Relaxed structures from a DFT study of Ru(EtCp)2 adsorbed on Al-terminated RuAl(100) precovered with 1.9 CH3CH(CH2)CH3 per nm²

They can include metastable forms and reference structures, such as a clean host or a free molecule. Learned potentials proposed many of the starting structures, and made any amorphous part.

A slab (Al72C26H45Ru55), relaxed in rev-vdW-DF2 with the first 72 atoms held:
198
Lattice="12.6974 0 0 0 12.6974 0 0 0 32.5" pbc="T T F"
Al 0 0 6
Al 4.233 0 6
Al 8.465 0 6
Al 2.116 2.116 6
Al 6.349 2.116 6
Al 10.581 2.116 6
Al 0 4.233 6
Al 4.233 4.233 6
Al 8.465 4.233 6
Al 2.116 6.349 6
Al 6.349 6.349 6
Al 10.581 6.349 6
Al 0 8.465 6
Al 4.233 8.465 6
Al 8.465 8.465 6
Al 2.116 10.581 6
Al 6.349 10.581 6
Al 10.581 10.581 6
Ru 2.116 0 7.496
Ru 6.349 0 7.496
Ru 10.581 0 7.496
Ru 0 2.116 7.496
Ru 4.233 2.116 7.496
Ru 8.465 2.116 7.496
Ru 2.116 4.233 7.496
Ru 6.349 4.233 7.496
Ru 10.581 4.233 7.496
Ru 0 6.349 7.496
Ru 4.233 6.349 7.496
Ru 8.465 6.349 7.496
Ru 2.116 8.465 7.496
Ru 6.349 8.465 7.496
Ru 10.581 8.465 7.496
Ru 0 10.581 7.496
Ru 4.233 10.581 7.496
Ru 8.465 10.581 7.496
Al 0 0 8.993
Al 4.233 0 8.993
Al 8.465 0 8.993
Al 2.116 2.116 8.993
Al 6.349 2.116 8.993
Al 10.581 2.116 8.993
Al 0 4.233 8.993
Al 4.233 4.233 8.993
Al 8.465 4.233 8.993
Al 2.116 6.349 8.993
Al 6.349 6.349 8.993
Al 10.581 6.349 8.993
Al 0 8.465 8.993
Al 4.233 8.465 8.993
Al 8.465 8.465 8.993
Al 2.116 10.581 8.993
Al 6.349 10.581 8.993
Al 10.581 10.581 8.993
Ru 2.116 0 10.489
Ru 6.349 0 10.489
Ru 10.581 0 10.489
Ru 0 2.116 10.489
Ru 4.233 2.116 10.489
Ru 8.465 2.116 10.489
Ru 2.116 4.233 10.489
Ru 6.349 4.233 10.489
Ru 10.581 4.233 10.489
Ru 0 6.349 10.489
Ru 4.233 6.349 10.489
Ru 8.465 6.349 10.489
Ru 2.116 8.465 10.489
Ru 6.349 8.465 10.489
Ru 10.581 8.465 10.489
Ru 0 10.581 10.489
Ru 4.233 10.581 10.489
Ru 8.465 10.581 10.489
Al 4.231 0.003 11.959
Al 8.47 0.003 11.962
Al 12.695 0 11.974
Al 2.12 2.112 11.957
Al 6.348 2.11 11.974
Al 10.576 2.119 11.968
Al 4.237 4.235 11.952
Al 8.464 4.233 11.956
Al 12.693 4.227 11.959
Al 6.355 6.342 11.963
Al 2.108 6.353 11.957
Al 10.585 6.35 11.974
Al -0.001 8.469 11.967
Al 4.233 8.46 11.952
Al 8.468 8.461 11.954
Al 2.112 10.58 11.954
Al 6.349 10.592 11.957
Al 10.586 10.575 11.961
Ru -0.001 2.087 13.537
Ru 4.261 2.118 13.526
Ru 8.433 2.114 13.524
Ru 2.116 4.234 13.499
Ru 6.346 4.204 13.526
Ru 10.58 4.257 13.521
Ru 8.497 6.349 13.531
Ru 12.671 6.35 13.545
Ru 4.233 6.353 13.538
Ru 10.582 8.435 13.537
Ru 2.122 8.466 13.528
Ru 6.348 8.468 13.524
Ru 0.002 10.605 13.532
Ru 4.236 10.577 13.503
Ru 8.462 10.582 13.503
Ru 2.085 12.695 13.523
Ru 10.611 12.695 13.537
Ru 6.349 0.021 13.556
Al 6.377 6.329 14.746
Al 4.204 12.695 14.747
Al 8.489 0.002 14.766
Al 2.139 2.117 14.751
Al 10.559 2.133 14.761
Al 4.231 4.229 14.764
Al 8.464 4.232 14.756
Al 12.693 4.208 14.755
Al 2.094 6.345 14.762
Al 0 8.486 14.782
Al 4.246 8.473 14.788
Al 8.462 8.469 14.765
Al 2.12 10.586 14.767
Al 6.351 10.594 14.78
Al 10.58 10.559 14.757
Al 6.347 2.119 15.08
Al 10.592 6.341 15.077
Al 12.694 12.694 15.078
H 12.195 7.963 16.966
C 0.106 0.151 17.099
C 6.194 2.014 17.104
C 10.604 6.476 17.11
H 10.93 1.248 17.218
H 8.526 3.517 17.165
H 6.352 6.032 17.168
H 0.907 0.899 17.27
H 5.485 1.176 17.272
H 10.412 11.486 17.302
H 8.106 1.051 17.425
H 0.546 5.71 17.351
H 9.638 6.95 17.373
H 5.667 2.914 17.481
H 4.517 10.978 17.482
H 0.494 11.902 17.527
H 10.564 5.462 17.552
C 11.759 7.265 17.742
H 3.776 8.376 17.712
C 5.185 10.138 17.662
C 4.798 8.753 17.758
C 6.615 10.208 17.826
H 7.22 11.112 17.811
C 11.545 0.574 17.87
H 3.957 5.961 17.883
C 7.448 1.78 17.956
C 5.98 7.965 18.017
C 7.096 8.872 18.049
C 8.251 3.068 18.139
C 0.207 6.353 18.182
C 6.059 6.476 18.151
H 8.133 8.588 18.221
C 10.675 12.06 18.211
H 1.075 6.93 18.542
H 10.547 8.889 18.548
C 4.767 5.81 18.614
H 9.188 2.903 18.692
H 7.654 3.818 18.686
H 4.905 4.725 18.733
H 9.734 12.35 18.706
H 6.896 6.223 18.825
H 12.432 2.287 18.891
C 11.314 8.176 18.889
H 11.221 11.377 18.882
H 12.57 5.689 18.998
C 11.868 1.373 19.138
H 2.54 10.436 19.12
H 6.568 0.228 19.218
C 7.114 1.178 19.327
H 12.157 8.759 19.299
H 4.438 6.227 19.578
Ru 5.686 9.402 19.642
H 10.956 1.67 19.683
H 10.88 7.575 19.706
H 12.488 0.771 19.822
H 8.02 0.986 19.928
H 6.47 1.869 19.897
H 1.41 11.533 19.946
C 2.19 10.775 20.107
H 3.748 12.247 20.429
H 1.721 9.917 20.61
C 3.345 11.35 20.929
H 3.468 8.374 21.248
C 4.473 10.39 21.174
C 4.378 8.963 21.33
H 6.262 11.747 21.309
C 5.855 10.739 21.361
C 5.686 8.443 21.606
C 6.602 9.545 21.624
H 5.936 7.398 21.776
H 7.671 9.485 21.807
H 2.958 11.694 21.906

A slab (Al72C26H45Ru55), relaxed in rev-vdW-DF2 with the first 72 atoms held:
198
Lattice="12.6974 0 0 0 12.6974 0 0 0 32.5" pbc="T T F"
Al 0 0 6
Al 4.233 0 6
Al 8.465 0 6
Al 2.116 2.116 6
Al 6.349 2.116 6
Al 10.581 2.116 6
Al 0 4.233 6
Al 4.233 4.233 6
Al 8.465 4.233 6
Al 2.116 6.349 6
Al 6.349 6.349 6
Al 10.581 6.349 6
Al 0 8.465 6
Al 4.233 8.465 6
Al 8.465 8.465 6
Al 2.116 10.581 6
Al 6.349 10.581 6
Al 10.581 10.581 6
Ru 2.116 0 7.496
Ru 6.349 0 7.496
Ru 10.581 0 7.496
Ru 0 2.116 7.496
Ru 4.233 2.116 7.496
Ru 8.465 2.116 7.496
Ru 2.116 4.233 7.496
Ru 6.349 4.233 7.496
Ru 10.581 4.233 7.496
Ru 0 6.349 7.496
Ru 4.233 6.349 7.496
Ru 8.465 6.349 7.496
Ru 2.116 8.465 7.496
Ru 6.349 8.465 7.496
Ru 10.581 8.465 7.496
Ru 0 10.581 7.496
Ru 4.233 10.581 7.496
Ru 8.465 10.581 7.496
Al 0 0 8.993
Al 4.233 0 8.993
Al 8.465 0 8.993
Al 2.116 2.116 8.993
Al 6.349 2.116 8.993
Al 10.581 2.116 8.993
Al 0 4.233 8.993
Al 4.233 4.233 8.993
Al 8.465 4.233 8.993
Al 2.116 6.349 8.993
Al 6.349 6.349 8.993
Al 10.581 6.349 8.993
Al 0 8.465 8.993
Al 4.233 8.465 8.993
Al 8.465 8.465 8.993
Al 2.116 10.581 8.993
Al 6.349 10.581 8.993
Al 10.581 10.581 8.993
Ru 2.116 0 10.489
Ru 6.349 0 10.489
Ru 10.581 0 10.489
Ru 0 2.116 10.489
Ru 4.233 2.116 10.489
Ru 8.465 2.116 10.489
Ru 2.116 4.233 10.489
Ru 6.349 4.233 10.489
Ru 10.581 4.233 10.489
Ru 0 6.349 10.489
Ru 4.233 6.349 10.489
Ru 8.465 6.349 10.489
Ru 2.116 8.465 10.489
Ru 6.349 8.465 10.489
Ru 10.581 8.465 10.489
Ru 0 10.581 10.489
Ru 4.233 10.581 10.489
Ru 8.465 10.581 10.489
Al 4.232 0.004 11.959
Al 8.469 0.003 11.962
Al 12.694 0 11.973
Al 2.12 2.112 11.957
Al 6.347 2.11 11.975
Al 10.575 2.119 11.968
Al 4.237 4.234 11.952
Al 8.464 4.234 11.956
Al 12.693 4.228 11.959
Al 6.356 6.342 11.963
Al 2.108 6.353 11.956
Al 10.584 6.351 11.974
Al 4.234 8.461 11.95
Al 8.468 8.461 11.954
Al 12.695 8.47 11.967
Al 2.111 10.581 11.953
Al 6.349 10.593 11.957
Al 10.585 10.575 11.962
Ru 2.085 -0.001 13.521
Ru 10.611 -0.001 13.537
Ru 4.261 2.119 13.528
Ru 8.433 2.116 13.524
Ru 12.696 2.088 13.537
Ru 2.116 4.235 13.5
Ru 6.346 4.206 13.526
Ru 10.58 4.257 13.52
Ru 12.672 6.35 13.544
Ru 4.232 6.353 13.535
Ru 8.496 6.35 13.533
Ru 10.581 8.436 13.537
Ru 2.12 8.467 13.524
Ru 6.35 8.469 13.525
Ru 0.003 10.606 13.535
Ru 4.236 10.58 13.502
Ru 8.46 10.582 13.504
Ru 6.348 0.023 13.558
Al 4.201 0 14.748
Al 6.376 6.33 14.749
Al 8.489 0.003 14.763
Al 2.138 2.118 14.751
Al 10.557 2.133 14.762
Al 4.231 4.231 14.764
Al 8.465 4.231 14.756
Al 12.693 4.209 14.755
Al 2.094 6.347 14.76
Al -0.001 8.486 14.782
Al 4.243 8.474 14.775
Al 8.462 8.469 14.771
Al 2.123 10.588 14.768
Al 6.349 10.595 14.786
Al 10.579 10.56 14.756
Al 6.347 2.123 15.083
Al 10.593 6.341 15.073
Al 12.694 12.695 15.078
H 12.217 7.948 16.93
C 0.102 0.172 17.099
C 6.23 2.042 17.112
C 10.626 6.461 17.106
H 10.938 1.293 17.18
H 8.374 3.78 17.152
H 6.148 6.129 17.223
H 0.912 0.911 17.264
H 5.587 1.159 17.311
H 10.397 11.539 17.299
H 8.231 1.258 17.379
H 0.566 5.716 17.401
H 9.651 6.901 17.388
H 5.104 11.3 17.438
H 5.648 2.91 17.487
H 10.624 5.44 17.534
H 0.473 11.925 17.546
H 3.928 8.86 17.633
C 5.615 10.359 17.632
C 11.77 7.276 17.725
C 4.995 9.06 17.736
H 3.724 6.422 17.772
C 11.54 0.623 17.851
C 7.52 1.914 17.935
C 7.024 10.196 17.89
H 7.773 10.986 17.884
C 8.202 3.269 18.12
C 6.015 8.093 18.057
C 7.263 8.804 18.142
C 0.216 6.385 18.207
C 5.856 6.609 18.188
C 10.653 12.125 18.201
H 8.226 8.353 18.373
H 10.55 8.932 18.45
H 9.181 3.184 18.617
C 4.451 6.143 18.553
H 1.079 6.977 18.555
H 7.564 3.941 18.721
H 4.417 5.048 18.657
H 9.711 12.434 18.682
C 11.309 8.229 18.83
H 12.443 2.339 18.853
H 6.594 6.236 18.918
H 3.153 11.408 18.921
H 11.185 11.449 18.891
H 12.574 5.748 19.041
C 11.855 1.442 19.107
H 6.847 0.259 19.191
H 12.147 8.825 19.23
C 7.277 1.266 19.303
H 4.122 6.594 19.502
H 10.938 1.769 19.626
H 2.242 0.018 19.71
H 10.861 7.662 19.662
Ru 5.878 9.588 19.652
H 12.449 0.841 19.816
H 8.207 1.179 19.892
H 6.564 1.874 19.887
C 2.809 11.793 19.893
H 2.11 11.055 20.316
H 4.633 0.146 20.402
C 3.992 12.054 20.826
H 3.381 9.136 21.112
C 4.843 10.851 21.117
C 4.4 9.49 21.254
C 6.256 10.86 21.389
H 6.893 11.741 21.371
C 5.527 8.673 21.602
C 6.677 9.524 21.687
H 5.509 7.6 21.78
H 3.614 12.452 21.787
H 7.688 9.211 21.935

A slab (Al72C26H45Ru55), relaxed in rev-vdW-DF2 with the first 72 atoms held:
198
Lattice="12.6974 0 0 0 12.6974 0 0 0 32.5" pbc="T T F"
Al 0 0 6
Al 4.233 0 6
Al 8.465 0 6
Al 2.116 2.116 6
Al 6.349 2.116 6
Al 10.581 2.116 6
Al 0 4.233 6
Al 4.233 4.233 6
Al 8.465 4.233 6
Al 2.116 6.349 6
Al 6.349 6.349 6
Al 10.581 6.349 6
Al 0 8.465 6
Al 4.233 8.465 6
Al 8.465 8.465 6
Al 2.116 10.581 6
Al 6.349 10.581 6
Al 10.581 10.581 6
Ru 2.116 0 7.496
Ru 6.349 0 7.496
Ru 10.581 0 7.496
Ru 0 2.116 7.496
Ru 4.233 2.116 7.496
Ru 8.465 2.116 7.496
Ru 2.116 4.233 7.496
Ru 6.349 4.233 7.496
Ru 10.581 4.233 7.496
Ru 0 6.349 7.496
Ru 4.233 6.349 7.496
Ru 8.465 6.349 7.496
Ru 2.116 8.465 7.496
Ru 6.349 8.465 7.496
Ru 10.581 8.465 7.496
Ru 0 10.581 7.496
Ru 4.233 10.581 7.496
Ru 8.465 10.581 7.496
Al 0 0 8.993
Al 4.233 0 8.993
Al 8.465 0 8.993
Al 2.116 2.116 8.993
Al 6.349 2.116 8.993
Al 10.581 2.116 8.993
Al 0 4.233 8.993
Al 4.233 4.233 8.993
Al 8.465 4.233 8.993
Al 2.116 6.349 8.993
Al 6.349 6.349 8.993
Al 10.581 6.349 8.993
Al 0 8.465 8.993
Al 4.233 8.465 8.993
Al 8.465 8.465 8.993
Al 2.116 10.581 8.993
Al 6.349 10.581 8.993
Al 10.581 10.581 8.993
Ru 2.116 0 10.489
Ru 6.349 0 10.489
Ru 10.581 0 10.489
Ru 0 2.116 10.489
Ru 4.233 2.116 10.489
Ru 8.465 2.116 10.489
Ru 2.116 4.233 10.489
Ru 6.349 4.233 10.489
Ru 10.581 4.233 10.489
Ru 0 6.349 10.489
Ru 4.233 6.349 10.489
Ru 8.465 6.349 10.489
Ru 2.116 8.465 10.489
Ru 6.349 8.465 10.489
Ru 10.581 8.465 10.489
Ru 0 10.581 10.489
Ru 4.233 10.581 10.489
Ru 8.465 10.581 10.489
Al 6.354 10.583 11.949
Al 0.005 0 11.955
Al 4.229 0 11.954
Al 8.464 0.007 11.962
Al 2.116 2.123 11.979
Al 6.347 2.116 11.959
Al 10.583 2.118 11.958
Al -0.001 4.232 11.963
Al 4.233 4.234 11.962
Al 8.464 4.23 11.973
Al 2.114 6.339 11.983
Al 6.346 6.347 11.958
Al 10.584 6.349 11.962
Al 0.005 8.463 11.955
Al 4.227 8.463 11.953
Al 8.466 8.457 11.96
Al 2.115 10.58 11.964
Al 10.577 10.579 11.951
Ru 2.116 0.023 13.545
Ru 6.358 0 13.517
Ru 0.033 2.11 13.521
Ru 4.2 2.115 13.516
Ru 2.119 4.227 13.55
Ru 6.379 4.231 13.516
Ru 10.547 4.237 13.518
Ru 0.027 6.351 13.525
Ru 4.2 6.352 13.524
Ru 2.119 8.438 13.545
Ru 6.348 8.467 13.507
Ru 10.58 8.467 13.518
Ru 4.234 10.578 13.513
Ru 8.468 10.585 13.545
Ru 12.692 10.583 13.518
Ru 10.578 12.691 13.508
Ru 8.463 2.135 13.552
Ru 8.467 6.319 13.551
Al 10.608 2.117 14.737
Al 12.678 4.231 14.742
Al 6.323 6.346 14.747
Al 4.241 0.005 14.757
Al 8.474 0.018 14.811
Al 12.693 0.004 14.778
Al 6.318 2.123 14.756
Al 4.253 4.232 14.75
Al 10.606 6.345 14.773
Al 8.461 8.443 14.763
Al 0 8.464 14.765
Al 4.235 8.46 14.782
Al 2.115 10.577 14.754
Al 6.346 10.58 14.762
Al 10.581 10.584 14.784
Al 2.118 2.131 15.084
Al 8.462 4.219 15.083
Al 2.113 6.312 15.075
H 0.65 0.427 17.114
C 1.989 2.14 17.118
C 8.37 4.389 17.111
C 2.032 6.497 17.098
H 10.95 3.381 17.185
H 10.071 5.732 17.183
H 3.915 7.581 17.154
H 3.021 12.273 17.181
H 8.244 1.279 17.299
H 4.419 5.121 17.274
H 7.497 5.052 17.285
H 1.241 7.256 17.27
H 8.445 8.71 17.296
H 1.365 3.025 17.357
C 8.602 0.271 17.502
H 2.984 2.36 17.554
H 8.089 3.424 17.582
H 1.646 5.562 17.553
H 6.704 11.75 17.577
H 10.831 0.567 17.73
C 7.786 11.788 17.692
C 1.399 0.903 17.809
C 9.59 4.962 17.843
C 3.308 6.924 17.834
C 9.969 12.603 17.784
H 6.103 9.416 17.854
C 8.646 10.692 18.05
C 10.639 3.886 18.118
C 9.993 11.202 18.089
C 2.465 12.543 18.096
C 4.181 5.715 18.176
C 8.248 9.263 18.246
H 10.88 10.618 18.334
H 2.028 11.617 18.507
H 11.546 4.303 18.586
H 5.137 6.006 18.64
C 6.788 9.056 18.64
H 6.143 1.476 18.704
H 3.195 0.234 18.825
H 10.226 3.113 18.79
H 6.572 7.989 18.791
H 2.453 8.663 18.834
H 12.527 1.967 18.899
H 3.647 5.047 18.873
H 8.468 6.461 18.962
H 8.92 8.801 18.987
C 0.632 1.239 19.094
C 9.224 5.684 19.145
C 3.025 7.757 19.09
H 5.306 2.885 19.403
H 0.18 0.341 19.55
C 5.831 1.95 19.648
H 10.104 6.157 19.613
H 3.954 8.069 19.595
H 6.553 9.595 19.57
Ru 8.764 12.276 19.563
H 1.316 1.69 19.833
H 2.425 7.173 19.807
H 8.797 4.972 19.871
H 7.71 2.942 20.049
H 5.106 1.279 20.134
C 7.036 2.226 20.547
C 7.832 1.012 20.934
H 9.928 1.824 21.052
H 6.293 12.075 21.127
C 9.251 0.979 21.168
C 7.331 12.389 21.209
H 6.692 2.724 21.473
C 8.428 11.554 21.599
C 9.619 12.353 21.575
H 10.623 12.018 21.825
H 8.368 10.504 21.873

A slab (Al72C26H45Ru55), relaxed in rev-vdW-DF2 with the first 72 atoms held:
198
Lattice="12.6974 0 0 0 12.6974 0 0 0 32.5" pbc="T T F"
Al 0 0 6
Al 4.233 0 6
Al 8.465 0 6
Al 2.116 2.116 6
Al 6.349 2.116 6
Al 10.581 2.116 6
Al 0 4.233 6
Al 4.233 4.233 6
Al 8.465 4.233 6
Al 2.116 6.349 6
Al 6.349 6.349 6
Al 10.581 6.349 6
Al 0 8.465 6
Al 4.233 8.465 6
Al 8.465 8.465 6
Al 2.116 10.581 6
Al 6.349 10.581 6
Al 10.581 10.581 6
Ru 2.116 0 7.496
Ru 6.349 0 7.496
Ru 10.581 0 7.496
Ru 0 2.116 7.496
Ru 4.233 2.116 7.496
Ru 8.465 2.116 7.496
Ru 2.116 4.233 7.496
Ru 6.349 4.233 7.496
Ru 10.581 4.233 7.496
Ru 0 6.349 7.496
Ru 4.233 6.349 7.496
Ru 8.465 6.349 7.496
Ru 2.116 8.465 7.496
Ru 6.349 8.465 7.496
Ru 10.581 8.465 7.496
Ru 0 10.581 7.496
Ru 4.233 10.581 7.496
Ru 8.465 10.581 7.496
Al 0 0 8.993
Al 4.233 0 8.993
Al 8.465 0 8.993
Al 2.116 2.116 8.993
Al 6.349 2.116 8.993
Al 10.581 2.116 8.993
Al 0 4.233 8.993
Al 4.233 4.233 8.993
Al 8.465 4.233 8.993
Al 2.116 6.349 8.993
Al 6.349 6.349 8.993
Al 10.581 6.349 8.993
Al 0 8.465 8.993
Al 4.233 8.465 8.993
Al 8.465 8.465 8.993
Al 2.116 10.581 8.993
Al 6.349 10.581 8.993
Al 10.581 10.581 8.993
Ru 2.116 0 10.489
Ru 6.349 0 10.489
Ru 10.581 0 10.489
Ru 0 2.116 10.489
Ru 4.233 2.116 10.489
Ru 8.465 2.116 10.489
Ru 2.116 4.233 10.489
Ru 6.349 4.233 10.489
Ru 10.581 4.233 10.489
Ru 0 6.349 10.489
Ru 4.233 6.349 10.489
Ru 8.465 6.349 10.489
Ru 2.116 8.465 10.489
Ru 6.349 8.465 10.489
Ru 10.581 8.465 10.489
Ru 0 10.581 10.489
Ru 4.233 10.581 10.489
Ru 8.465 10.581 10.489
Al 4.233 0.004 11.957
Al 8.467 0.005 11.963
Al 2.116 2.113 11.957
Al 6.35 2.111 11.976
Al 10.576 2.115 11.964
Al 4.238 4.232 11.95
Al 8.461 4.229 11.954
Al 12.694 4.231 11.962
Al 6.35 6.343 11.956
Al 2.11 6.355 11.953
Al 10.586 6.353 11.958
Al 0.001 8.47 11.987
Al 4.228 8.462 11.956
Al 8.473 8.464 11.958
Al 2.109 10.578 11.956
Al 6.35 10.59 11.957
Al 10.588 10.578 11.958
Al 12.696 12.692 11.982
Ru 2.085 0 13.515
Ru 10.611 0.001 13.524
Ru 4.26 2.119 13.523
Ru 8.432 2.116 13.536
Ru 2.115 4.234 13.499
Ru 6.347 4.205 13.534
Ru 10.578 4.233 13.513
Ru 8.469 6.349 13.515
Ru 4.233 6.353 13.516
Ru 12.695 6.373 13.546
Ru 2.099 8.466 13.536
Ru 6.35 8.466 13.539
Ru 10.61 8.461 13.542
Ru 0.003 10.577 13.541
Ru 4.237 10.576 13.494
Ru 8.461 10.581 13.505
Ru 6.349 0.022 13.557
Ru 12.694 2.09 13.553
Al 4.202 12.693 14.743
Al 8.489 0.001 14.767
Al 2.14 2.116 14.753
Al 10.558 2.111 14.773
Al 4.227 4.232 14.758
Al 8.461 4.232 14.764
Al 12.696 4.229 14.756
Al 2.116 6.349 14.761
Al 6.353 6.33 14.753
Al 10.582 6.346 14.791
Al 4.224 8.47 14.78
Al 8.483 8.469 14.767
Al 2.12 10.586 14.759
Al 6.348 10.594 14.781
Al 10.582 10.582 14.754
Al 6.34 2.119 15.084
Al 0.012 8.48 15.075
Al 12.696 12.669 15.071
H 11.079 6.921 16.99
C 0.108 0.124 17.093
C 6.16 2.007 17.104
C 12.62 8.461 17.109
H 10.954 1.258 17.216
H 8.524 3.446 17.232
H 5.994 5.891 17.167
H 0.922 0.859 17.262
H 5.415 1.198 17.259
H 10.376 11.513 17.294
H 8.046 0.988 17.409
H 0.597 5.8 17.374
H 12.206 9.446 17.396
H 5.668 2.925 17.487
H 0.953 8.446 17.517
H 4.644 11 17.497
H 0.481 11.871 17.523
H 3.638 8.487 17.682
C 4.693 8.755 17.745
C 5.222 10.094 17.672
H 3.579 6.064 17.796
C 11.796 7.341 17.758
C 11.556 0.57 17.866
C 6.647 10.016 17.866
H 7.343 10.854 17.871
C 7.399 1.713 17.959
C 5.784 7.848 18.018
C 5.712 6.356 18.142
C 6.985 8.636 18.078
C 8.228 2.977 18.19
C 12.67 6.17 18.206
C 10.659 12.075 18.205
H 7.984 8.244 18.261
H 4.369 4.722 18.65
H 12.068 5.324 18.579
C 4.344 5.817 18.55
H 10.263 8.664 18.569
H 9.729 12.385 18.706
H 9.153 2.772 18.751
H 7.64 3.722 18.753
H 6.49 6.02 18.848
H 12.484 2.26 18.89
C 10.911 7.838 18.905
H 11.192 11.373 18.869
H 0.653 6.491 19.013
C 11.898 1.36 19.135
H 2.531 10.48 19.067
H 6.481 0.129 19.151
C 7.038 1.067 19.303
H 10.272 7.035 19.309
H 4.024 6.249 19.511
H 10.993 1.677 19.68
H 11.537 8.225 19.727
Ru 5.608 9.292 19.653
H 12.503 0.742 19.819
H 7.932 0.841 19.909
H 6.394 1.746 19.888
H 1.396 11.55 19.921
C 2.167 10.779 20.062
H 1.68 9.902 20.516
H 3.747 12.207 20.465
C 3.312 11.305 20.928
H 3.35 8.329 21.244
C 4.412 10.315 21.176
C 4.276 8.891 21.332
H 6.238 11.62 21.32
C 5.803 10.624 21.373
C 5.566 8.334 21.617
C 6.513 9.409 21.641
H 5.785 7.282 21.789
H 7.58 9.318 21.831
H 2.908 11.63 21.905

A slab (Al72C26H45Ru55), relaxed in rev-vdW-DF2 with the first 72 atoms held:
198
Lattice="12.6974 0 0 0 12.6974 0 0 0 32.5" pbc="T T F"
Al 0 0 6
Al 4.233 0 6
Al 8.465 0 6
Al 2.116 2.116 6
Al 6.349 2.116 6
Al 10.581 2.116 6
Al 0 4.233 6
Al 4.233 4.233 6
Al 8.465 4.233 6
Al 2.116 6.349 6
Al 6.349 6.349 6
Al 10.581 6.349 6
Al 0 8.465 6
Al 4.233 8.465 6
Al 8.465 8.465 6
Al 2.116 10.581 6
Al 6.349 10.581 6
Al 10.581 10.581 6
Ru 2.116 0 7.496
Ru 6.349 0 7.496
Ru 10.581 0 7.496
Ru 0 2.116 7.496
Ru 4.233 2.116 7.496
Ru 8.465 2.116 7.496
Ru 2.116 4.233 7.496
Ru 6.349 4.233 7.496
Ru 10.581 4.233 7.496
Ru 0 6.349 7.496
Ru 4.233 6.349 7.496
Ru 8.465 6.349 7.496
Ru 2.116 8.465 7.496
Ru 6.349 8.465 7.496
Ru 10.581 8.465 7.496
Ru 0 10.581 7.496
Ru 4.233 10.581 7.496
Ru 8.465 10.581 7.496
Al 0 0 8.993
Al 4.233 0 8.993
Al 8.465 0 8.993
Al 2.116 2.116 8.993
Al 6.349 2.116 8.993
Al 10.581 2.116 8.993
Al 0 4.233 8.993
Al 4.233 4.233 8.993
Al 8.465 4.233 8.993
Al 2.116 6.349 8.993
Al 6.349 6.349 8.993
Al 10.581 6.349 8.993
Al 0 8.465 8.993
Al 4.233 8.465 8.993
Al 8.465 8.465 8.993
Al 2.116 10.581 8.993
Al 6.349 10.581 8.993
Al 10.581 10.581 8.993
Ru 2.116 0 10.489
Ru 6.349 0 10.489
Ru 10.581 0 10.489
Ru 0 2.116 10.489
Ru 4.233 2.116 10.489
Ru 8.465 2.116 10.489
Ru 2.116 4.233 10.489
Ru 6.349 4.233 10.489
Ru 10.581 4.233 10.489
Ru 0 6.349 10.489
Ru 4.233 6.349 10.489
Ru 8.465 6.349 10.489
Ru 2.116 8.465 10.489
Ru 6.349 8.465 10.489
Ru 10.581 8.465 10.489
Ru 0 10.581 10.489
Ru 4.233 10.581 10.489
Ru 8.465 10.581 10.489
Al 2.112 10.581 11.948
Al 0 0.007 11.956
Al 4.237 0.003 11.953
Al 8.459 0.001 11.955
Al 2.12 2.118 11.959
Al 6.349 2.123 11.984
Al 10.576 2.116 11.96
Al 0.001 4.234 11.973
Al 4.232 4.232 11.965
Al 8.466 4.231 11.964
Al 2.119 6.346 11.96
Al 6.348 6.34 11.982
Al 10.58 6.349 11.96
Al 4.237 8.462 11.951
Al 8.464 8.464 11.957
Al 12.695 8.455 11.961
Al 6.351 10.582 11.964
Al 10.583 10.579 11.951
Ru 6.347 0.022 13.543
Ru 10.58 -0.001 13.511
Ru 0 2.144 13.541
Ru 4.262 2.114 13.526
Ru 8.435 2.114 13.53
Ru 2.086 4.231 13.521
Ru 6.35 4.23 13.547
Ru 10.61 4.228 13.515
Ru 4.261 6.351 13.524
Ru 8.437 6.351 13.519
Ru 6.353 8.444 13.534
Ru 2.115 8.467 13.511
Ru 10.581 8.468 13.526
Ru 0 10.578 13.538
Ru 4.229 10.582 13.511
Ru 8.466 10.577 13.522
Ru 2.116 12.696 13.512
Ru 0.002 6.321 13.553
Al 4.232 0.002 14.771
Al 8.462 0.001 14.765
Al 12.694 0.024 14.757
Al 2.141 2.122 14.755
Al 10.561 2.118 14.767
Al 4.214 4.235 14.755
Al 8.486 4.233 14.758
Al 2.14 6.341 14.759
Al 10.556 6.341 14.751
Al 0.003 8.44 14.778
Al 4.24 8.464 14.757
Al 8.462 8.458 14.792
Al 2.118 10.583 14.768
Al 6.347 10.578 14.763
Al 10.578 10.586 14.77
Al 6.348 2.134 15.083
Al 12.696 4.224 15.083
Al 6.358 6.326 15.057
H 8.052 7.949 16.892
H 8.515 0.66 17.131
C 6.177 2.213 17.104
C 12.49 4.282 17.103
C 6.353 6.587 17.072
H 2.387 8.372 17.122
H 1.199 1.894 17.203
H 11.435 2.385 17.195
H 5.515 3.087 17.282
H 11.686 5.031 17.256
H 5.429 7.165 17.27
H 5.591 1.336 17.45
H 8.918 5.639 17.366
H 8.116 3.088 17.52
H 10.66 10.81 17.479
H 0.696 4.722 17.57
H 6.214 5.612 17.576
C 7.55 7.31 17.689
H 12.378 11.24 17.683
C 12.116 2.993 17.849
H 11.404 8.538 17.834
H 11.097 12.466 17.942
C 7.421 2.354 17.992
C 8.173 1.029 18.119
C 0.654 2.137 18.134
H 2.65 5.901 18.069
C 11.366 11.409 18.085
C 8.619 6.333 18.172
C 2.571 8.626 18.166
H 2.303 10.869 18.201
H 6.44 9.044 18.415
H 9.519 6.852 18.533
H 7.521 0.251 18.551
H 0.396 1.184 18.623
C 2.514 9.943 18.735
H 9.069 1.123 18.753
H 1.351 2.683 18.79
C 7.163 8.302 18.79
H 4.22 6.056 18.854
C 11.669 8.481 18.89
H 10.426 3.831 18.954
H 8.223 5.721 19
C 3.138 6.215 19.01
C 11.346 3.258 19.149
H 12.085 6.285 19.164
C 2.9 7.685 19.203
H 8.045 8.837 19.183
H 6.552 3.852 19.324
C 7.077 2.886 19.389
C 12.023 7.281 19.595
H 6.685 7.769 19.629
C 11.287 11.003 19.553
H 11.066 2.32 19.657
Ru 1.001 8.674 19.683
H 11.967 3.844 19.848
C 11.694 9.582 19.816
H 6.41 2.179 19.91
H 10.249 11.144 19.91
H 7.978 3.026 20.011
H 2.913 4.273 19.961
C 2.809 9.825 20.131
C 2.663 5.326 20.159
H 11.913 11.675 20.164
H 1.575 5.408 20.296
C 3.046 8.44 20.419
H 2.854 10.642 20.847
C 12.268 7.633 20.962
H 3.145 5.607 21.108
C 12.072 9.047 21.094
H 3.297 8.032 21.395
H 12.555 6.95 21.758
H 12.176 9.624 22.011
